First-principles data

| Formula | Case | Theory | Remark | non-dissociative adsorption energy (negative if bound) [eV] |
|---|---|---|---|---|
| methylated amorphous SiO2 (a model of SiOCH), with 2.8 Si-CH3 and 1.4 OH per nm² | ethanethiol adsorbed, 1.45 nm² cell | r2SCAN+rVV10 | not checked against measurements; one patch of a glass that a learned potential made; the slab may have a lower form | -0.62 |
| bare W(110) | butyltrihydroxysilane adsorbed, 1.13 nm² cell | rev-vdW-DF2//r2SCAN+rVV10 | this method missed its lab check on desorption; the adsorbed molecule has a nearly broken bond | -1.84 |
| amorphous Al$_{2}$O$_{3}$ surface bearing 7.2 OH groups per nm² | bis(ethylbenzene)molybdenum adsorbed, A = 2.22 nm² per cell | r2SCAN+rVV10 | not checked against measurements; one patch of a glass that a learned potential made; the slab has a lower form | -1.14 |
| clean Mo(110) surface | MoCl5 adsorbed on a full inhibitor layer of butylamine (bound by BuNH2 → C4H10N* + ½ H2; 5.9 per nm²), less one molecule per cell,, A = 1.54 nm² per cell | optB88-vdW//r2SCAN+rVV10 | not checked against measurements; it binds more strongly between the inhibitors; the adsorbed precursor is ionized, so this holds only at about one per cell | -1.83 |
| amorphous Si3N4 with 4.3 NH2 and 4.3 NH per nm² | H2 adsorbed on a full inhibitor layer of 1,2,4-triazole (bound by triazole + NH2* → C2H2N3* + NH3; 3.4 per nm²), 1.16 nm² cell | HSE06-D3(BJ)//r2SCAN+rVV10 | r2SCAN+rVV10 missed its lab check on layers' densities and losses; one patch of a glass that a learned potential made; the slab has a lower form | -0.13 |
| clean Ru(0001) surface | (cyclopentadienyl)trimethoxohafnium adsorbed, A = 1.01 nm² per cell | r2SCAN+rVV10 | - | -3.01 |
| clean TiN(100) | MoO2Cl2 adsorbed on a full inhibitor layer of trimethoxy(phenyl)silane (bound by SiPh(OMe)3 → SiC8H11O2* + CH3O*; 1.1 per nm²), A = 1.78 nm² per cell | optB88-vdW//r2SCAN+rVV10 | not checked against measurements; its electronic state is in doubt | -4.75 |
| amorphous HfO$_{2}$ surface bearing 6.7 OH groups per nm² | H2O adsorbed on a full inhibitor layer of CF3COOH (bound by CF3COOH + OH* → C2O2F3* + H2O; 4.2 per nm²), A = 1.19 nm² per cell | optB88-vdW//r2SCAN+rVV10 | r2SCAN+rVV10 missed its lab check on layers' densities and losses; one patch of a glass that a learned potential made | -1.19 |
| clean Cu(111) surface | tricarbonyl(trimethylenemethane)ruthenium adsorbed on a full inhibitor layer of methanethiol (bound by MeSH → CH3S* + ½ H2; 6.1 per nm²), A = 1.48 nm² per cell | r2SCAN+rVV10 | not checked against measurements | -0.50 |